| Formula | Functional | Remark | Result |
|---|---|---|---|
| Fm-3m triiron silicide (110) on a Pbam lead zirconate (001) substrate | r²SCAN+rVV10 | this method failed a lab check: work of separation | work of separation 1.53 J/m² |
| Pm-3m ScPt(110) on P-4m2 InGaSb2(100) [zincblende (110)] | r²SCAN+rVV10 | this method failed a lab check: work of separation | work of separation 1.62 J/m² |
| Cmcm niobium monoboride (111) on a C2/m Hf2Te(001) substrate | r²SCAN+rVV10 | - | work of separation 2.29 J/m²; shortest distance across 2.27 Å; contact potential 0.82 eV |
| I-43d bismuth orthosilicate (110) on a P-4m2 InGaP2(112) [zincblende (110)] substrate | r²SCAN+rVV10 | - | work of separation 0.83 J/m²; shortest distance across 1.65 Å; interface dipole -0.54 eV |